Task: estimate the PBEsol result for Sc2InGaO6 in R-3 (R-3-type order, 100% pairs of dissimilar atoms).
Answer: volume 11 Å³ per atom